Pd8In, (110) thin film, about 12 Å thick ({100} on the underlying cubic axes), with Ni for the outermost Pd
functional: HSE06
remark: doubtful: the run may have ended in a false, metastable or unconverged electronic or spin state
net moment: 0.4 μB/atom

AlGeTe3 (P-31m), two-dimensional crystal, 2 layers
functional: r²SCAN
calculated band gap: 1.5 eV

Hg3Zn4Te7 (P1), Ga substituting for Zn (site 2 of 4), 1 in 8
functional: GGA-PBEsol
remark: doubtful
substitution energy: 0.8 eV

rock-salt LuSe (Fm-3m)
functional: vdW-DF-cx
bulk modulus: 93 GPa

LaCN2F, (110) thin film, about 13 Å thick (on the ordered crystal's own axes), with H for the outermost F
functional: HSE06
ionization energy: 5.9 eV

B6P2AsSb3 (P3m1), neutral point defect V_B (next to 3 As and 1 Sb), 48-atom cell
functional: r²SCAN
mean outward shift of the defect site's first shell of neighbours: 0.008 Å
largest shift of a host atom: 0.115 Å

Ga3Al2N3P2 (R3m), (11-20) surface, 6.8 Å film
functional: r²SCAN
mean distance to the nearest neighbour: 1.959 Å
distance between the film's outermost nuclei: 6.373 Å
shortest distance between two atoms: 1.811 Å

In5Ga3P4As4 (R3m), neutral point defect V_P (site 1 of 4), 48-atom cell
functional: LDA
remark: doubtful: the moment doesn't fit the electron count, so bands are partly filled on this k-mesh
calculated gap between filled and empty levels: 0.000 eV

PbTe2 (Pnnm), (001) surface, 11.8 Å film
functional: rev-vdW-DF2
surface energy: 0.3 J/m2

copper indium sulfide (R3m), (11-20) surface, 5.8 Å film
functional: GGA-PBEsol
ionization energy: 4.8 eV
experimental value: CuInS2 (I-42d): ionisation energy 5.05 eV

Mn3Ir3Co3Pb2Si (Imm2)
functional: GGA-PBEsol
net moment: 1.3 μB/atom

NiTi (Pnma), (100) surface, 10.2 Å film
functional: v2-sregTM
work function: 3.4 eV

1T-platinum diselenide, point defect B_Pt, 1 in 9
functional: rVV10
density of states within about 0.4 eV of the Fermi level: 0.261 states/eV per atom

Pt5In (P-62m), point defect Zn_Pt (next to 2 In and 10 Pt), 1 in 30
functional: SevenNet-0 (machine-learned potential)
substitution energy: -0.8 eV

VRuMo2O10 (P4), neutral point defect v_O (next to 1 V), 28-atom cell
functional: r²SCAN
remark: doubtful
spin polarisation near the Fermi level: 45.48 %
net spin moment of the cell: 3.962 μB

B8 aluminium phosphide, (10-10) surface, 12.4 Å film
functional: PET-OMat-S (machine-learned potential)
surface energy: 0.9 J/m2

SrCl4 (P-1), (100) surface, 5.1 Å film
functional: r²SCAN
mean distance to the nearest neighbour: 2.476 Å
distance between the film's outermost nuclei: 3.658 Å
shortest distance between two atoms: 2.082 Å

InAl3P4 (Cm), (010) surface, 7.9 Å film
functional: HSE06
calculated band gap: 2.6 eV

IrCu3 (R-3m), (11-20) surface, 6.5 Å film
functional: HSE06
work function: 4.4 eV

BaZnSe2 (Pnma)
functional: GGA-PBEsol
remark: without LO-TO splitting
top optical phonon: 260 cm-1

InGaS2 (P6_3mc), neutral point defect V_Ga, 32-atom cell
functional: r²SCAN+D3(BJ)
mean outward shift of the defect site's first shell of neighbours: -0.528 Å
largest shift of a host atom: 1.167 Å

ScFeIrRh (F-43m), neutral point defect Ir_Sc, 32-atom cell
functional: r²SCAN
density of states within about 0.4 eV of the Fermi level: 0.501 states/eV per atom
spin polarisation near the Fermi level: -27.20 %
net spin moment of the cell: 36.07 μB
largest spin moment on one atom: 3.464 μB

PdCu4In (F-43m), point defect Sn_In, 1 in 4
functional: AM05
density of states within about 0.4 eV of the Fermi level: 0.370 states/eV per atom

monoclinic tantalum ditelluride (C2/m), point defect La_Ta (site 2 of 2), 16.7% La
functional: optB88-vdW
density of states within about 0.4 eV of the Fermi level: 0.582 states/eV per atom

BaSn2Ge2 (I4/mmm), point defect Sr_Ba, 1 in 5
functional: r²SCAN
density of states within about 0.4 eV of the Fermi level: 0.361 states/eV per atom

Zr2Co2Sn (Cmmm)
functional: LDA
energy of formation: -0.5 eV/atom

VSnPt2Se8 (C2/m)
functional: rVV10
lowest optical phonon at the zone centre (negative if imaginary): 49.07 cm⁻¹

Cs2MnF2Cl4 (I4/mmm)
functional: PET-OMat-S (machine-learned potential)
volume: 30 Å³/atom

Zr2Ag3 (P4/nmm), (100) surface, 7.0 Å film
functional: r²SCAN
density of states within about 0.2 eV of the Fermi level: 0.920 states/eV per atom

InSn (P-6m2)
functional: HSE06
density of states within about 0.2 eV of the Fermi level: 0.471 states/eV per atom
mean Fermi velocity: 12.44 10⁵ m/s

Ba2Cu2O3 (C2/m), (100) surface, 6.5 Å film
functional: r²SCAN+D4
ionization energy: 3.4 eV

rock-salt magnesium selenide, point defect Ti_Mg, 1 in 16
functional: HSE06
remark: doubtful: the run may have ended in a false, metastable or unconverged electronic or spin state
calculated widest gap near the Fermi level: 1.208 eV
calculated gap between filled and empty levels: 0.834 eV
experimental value: undoped MgSe (zinc blende, F-43m): band gap 4.05 eV (300 K)